Compound & Space group & Case & Theory & Remark & a_iso(²⁷Al) [MHz] & b(²⁷Al) = (A_∥ − A_iso)/2 [MHz] \\
\hline
theta-Al₂O₃ & #12 & N–N complex (N_{O}–N_{O}), charge +1, spin 1/2, on the O site with 3 Al at a mean 1.79 Å and the O site with 3 Al at a mean 1.79 Å, about C2h symmetry, nucleus: Al with 4 O at 1.75 to 1.80 Å, 4.56 Å from the atom with the most spin, mean of 4 alike & DD-PBE0 on HSE06 geometries & this charge is never the stable one; the isotropic part lacks core polarization & 1.30 & 0.32 \\
AlN & - & Hf–Hf complex (Hf_{Al}–Hf_{Al}), charge 0, spin 1, about Cs symmetry, nucleus: Al with 4 N at 1.80 to 1.90 Å, 3.28 Å from the atom with the most spin & r²SCAN on HSE06 geometries & the ground state is unsure; the isotropic part lacks core polarization & 36.9 & 2.06 \\